Simulation summary

PET-OMat-S (machine-learned potential) run on SbGaS2Se (Cm) finished: ΔE_f = -0.3 eV/atom
HSE06 hybrid DFT run on SrAu4Bi4 (I4/m) (remark: doubtful: it includes the strain energy of another functional's geometry) finished: ΔE_f = -0.2 eV/atom
DFT-LDA run on TiPtNi2Al4 (R3m) (remark: doubtful: it includes the strain energy of another functional's geometry) finished: ΔE_f = -0.6 eV/atom
PET-OMat-S (machine-learned potential) run on VSn3S3Se5 (Pm) (remark: doubtful: it includes the strain energy of another functional's geometry) finished: ΔE_f = -0.4 eV/atom
vdW-DF2 run on HfTiS2Se2 (P2/m) finished: ΔE_f = -1.4 eV/atom
HSE06 hybrid DFT run on SrCu2Ga2 (P4/nmm) finished: ΔE_f = -0.3 eV/atom
GGA-PBEsol run on Mg4Zn3CdSe8 (C2) finished: ΔE_f = -0.9 eV/atom
r2SCAN+D3(BJ) run on Cs6H4ClF (C2/m) finished: ΔE_f = -1.0 eV/atom
GGA-PBEsol run on Ca2FeIr4Ge3 (P-4m2) finished: ΔE_f = -0.5 eV/atom
r2SCAN meta-GGA run on Rb2GeBr3Cl2I (Cm), Cm atomic arrangement with 50% mixed pairs (remark: doubtful: it includes the strain energy of another functional's geometry) finished: ΔE_f = -1.4 eV/atom
DFT-LDA run on VSn2S6 (C2/m) (remark: doubtful: it includes the strain energy of another functional's geometry) finished: ΔE_f = -0.6 eV/atom
AM05 run on Nb6AlGa (Pm-3) finished: ΔE_f = -0.2 eV/atom
r2SCAN+D3(BJ) run on Nb2CSTe (P3m1) finished: ΔE_f = -0.9 eV/atom
PET-OMat-S (machine-learned potential) run on Ti3MoSi4C8 (R3m) finished: ΔE_f = 0.0 eV/atom
HSE06 hybrid DFT run on tetragonal Cr2B (remark: doubtful: it includes the strain energy of another functional's geometry) finished: ΔE_f = 0.3 eV/atom
r2SCAN+SOC run on Zr3Rh2Pt (P4/mmm) finished: ΔE_f = -0.8 eV/atom
vdW-DF2 run on In6Al2O (Fm-3m) finished: ΔE_f = -0.1 eV/atom
MACE-MPA-0 (machine-learned potential) run on AgMnTe2 (Cm) (remark: doubtful) finished: ΔE_f = -0.2 eV/atom
GGA-PBEsol run on Sb4Ta2O11 (P-1) finished: ΔE_f = -2.0 eV/atom
PET-OMAD-S (machine-learned potential) run on In6GaP4As3 (R3m) finished: ΔE_f = -0.2 eV/atom
rVV10 run on Pt2NiPdO8 (P-1) finished: ΔE_f = -0.6 eV/atom
r2SCAN meta-GGA run on AgAu4InSn2 (Pmm2) (remark: doubtful: it relaxed to a cell whose proportions differ from the given one's by over 8%) finished: ΔE_f = 0.0 eV/atom
GGA-PBEsol run on AgCrTe2 (R-3m) finished: ΔE_f = 0.0 eV/atom
r2SCAN meta-GGA run on Ta4ZnGaC2 (P-6m2) finished: ΔE_f = -0.5 eV/atom
MACE-MPA-0 (machine-learned potential) run on Sr2Bi2O2S3 (C2/m) finished: ΔE_f = -1.6 eV/atom
GGA-PBEsol run on TaWIr6 (P-6m2) finished: ΔE_f = -0.5 eV/atom
rev-vdW-DF2 run on Ca2Al2S2Se3 (P-3m1) finished: ΔE_f = -1.5 eV/atom
BEEF-vdW run on H2Hg2O3 (P-3m1) finished: ΔE_f = -0.4 eV/atom
PET-OMat-S (machine-learned potential) run on TaCo (R-3m) finished: ΔE_f = 0.2 eV/atom
SevenNet-0 (machine-learned potential) run on Mg2HgMnTe4 (P3m1) (remark: not the ground state) finished: ΔE_f = -0.5 eV/atom
DFT-LDA run on BiVSe4 (C2/m) (remark: doubtful: it includes the strain energy of another functional's geometry) finished: ΔE_f = -0.4 eV/atom
LAK run on Sr2Au3AlGe4 (P-4m2) (remark: doubtful: it includes the strain energy of another functional's geometry) finished: ΔE_f = -0.4 eV/atom